DFT results

Formula, Space group, System, Method, Remark, Result
bare Mo(110) surface, -, "Cl atom (bonded to Al, and to 2 Mo of the surface) of intact adsorbed AlMeCl2, at a coverage of 0.89/nm²", PBEsol ΔSCF on r²SCAN+rVV10 geometries, "not checked against measurements; at best metastable, as a reacted form is lower", "core-level Cl 2p3/2 binding-energy shift (relative to Cl bonded to Al in gaseous AlMeCl2, after adding the adsorbate-free surface's work function) -1.80 eV"
bare Ti(0001), -, "N atom (in C6H12NSi2; bonded to 2 Si, and to 3 Ti of the surface) of reacted SiMe3(NHSiMe3) (split into C6H12NSi2 (on Ti) and 7 × H (on Ti)), coverage 0.84 per nm²", r²SCAN on r²SCAN+rVV10 geometries, other products may be lower, "N Bader charge (ground state) -2.14 e; Q_Bader of N (final state, incl. core-hole charge) -1.69 e; extra electrons in the adsorbate's Bader volumes with the core hole relative to the ground state (overestimate of charge transfer) 0.66"
gas-phase dissociative ionization e⁻ + Ti(OMe)4(AsH3) → Ti(OMe)4⁺ + AsH3 + 2 e⁻, -, -, B2GP-PLYP-D3(BJ)//ωB97X-D3(BJ), not checked against measurements, thermochemical threshold at 0 K 8.98 eV
wurtzite ZnO, -, "Cu substituting for Zn next to N substituting for O, charge +3, spin 1/2, about Cs symmetry, nucleus: O with 4 Zn at 1.91 to 2.10 Å, 4.01 Å from the atom with the most spin", DFT-HSE06, may be spin-contaminated, p-projected spin magnetization within the atom's PAW sphere -0.012 electrons
Si(100)-(2×1):H (one H per dimer atom) after exchange of 6.8 H per nm² for F, -, "one impact of a neutral 25 eV Ar atom, perpendicular incidence, target point 0.1 Å from the highest Si, line 0.59 Å from F lying 1.5 Å above the top and 0.10 Å from Si lying at the top, substrate at 0 K, depth zero at the host's highest atom and negative above it", r²SCAN molecular dynamics, "one trajectory, not a mean", depth of the projectile at t = 42.3 fs -1.65 Å; depth of the projectile at t = 61.7 fs -1.13 Å; depth of the projectile at t = 101.8 fs -0.96 Å; depth of the projectile at t = 141.9 fs -1.31 Å; depth of the projectile at t = 210.9 fs -2.53 Å; depth of the projectile at t = 243.9 fs -3.17 Å
"gallium zinc oxide (amorphous, 2 Ga per 1 Zn)", -, "Ga atom (with a share of the trapped electrons; neighbours O at 1.88 and 1.90 Å; H at 1.79 Å; nearest metal Zn at 2.32 Å; 1.4 Å from the defect) at an O vacancy holding one H (charge -1; as H on metal; the missing O was bonded to 2 Ga and 1 Zn; nearest metals Ga at 1.4 Å, Zn at 1.8 Å, Ga at 2.2 Å, Ga at 3.1 Å and Ga at 3.2 Å)", LAK ΔSCF on r²SCAN geometries, "not checked against measurements; a learned potential made the glass; metals trap two of the electrons; without the cell's charged background, about 0.2 eV higher per unit of positive charge", core-electron binding energy shift ΔCEBE of Ga 2p from the Ga mean in the defect-free film -0.19 eV
polar Pca2₁ phase of ZrO2 with 6.25 cat.% Y and 3.12 cat.% Mo, -, "mechanically free, single Zr29Y2MoO64 SQS, monodomain, long axis as 1, polarization as 3, sign of P taken from the fluorite reference", DFT-r2SCAN, not checked against measurements, piezoelectric tensor component e33 -1.97 C/m2; piezoelectric tensor component e31 -2.91 C/m2; piezoelectric tensor component e32 -2.41 C/m2; piezoelectric tensor component e15 -0.40 C/m2; piezoelectric tensor component e24 0.70 C/m2
RuSi, "Pm-3m, #221", Ni substituting for Ru, RPBE on r²SCAN geometries, not checked against measurements, solution energy of Ni relative to bulk Ni and bulk Ru 1.36 eV
alpha-Ge, -, "P–vacancy pair, at the measured lattice, charge -2, spin 1/2, about Cs symmetry, nucleus: Ge with 4 Ge at 2.45 to 2.49 Å, 4.33 Å from the atom with the most spin, mean of 2 alike", r²SCAN on HSE06 geometries, probably depends on the cell's size; sensitive to the k-mesh; the isotropic part lacks core polarization, isotropic ⁷³Ge hyperfine constant -10.3 MHz; ⁷³Ge dipolar hyperfine constant T (A∥ = a_iso + 2T) -2.16 MHz
isolated Mg adatom on the bare AlN(10-10) surface, -, non-reacted adsorption configuration, HSE06+D3(BJ)//r²SCAN+rVV10, the same calculation in r2SCAN+rVV10 missed its lab check, adsorption energy relative to the isolated gas-phase atom (positive = exothermic) 1.56 eV
"hydroxylated α-Al2O3(1-102), with 4.1 terminal OH and 4.1 bridging OH per nm²", -, "ordered monolayer of the aminosilane C22H49NSi (O-H* + R-SiMe2(NMe2) → O-SiMe2R* + HNMe2, R = octadecyl), 2.74 molecules per nm², 2 per cell", r²SCAN+rVV10 on rev-vdW-DF2 geometries, not checked against measurements, reaction energy per molecule relative to the uncoated surface and gas-phase molecules (negative = favorable) -2.17 eV
cubic Y2O3, Ia-3, "Sb on Y's site, on the Y site with 6 O neighbours at a mean 2.28 Å, net spin 1 μB at charge -3 and 0 μB at charge -4", DFT-r2SCAN, it has rearranged away from the named sites; one charge is never the lowest (negative U); the same atoms are lower as another defect; the host also self-traps holes; such energies were too low in their lab check, vertical emission energy for recombination of a valence band hole with the defect in charge state -4 3.36 eV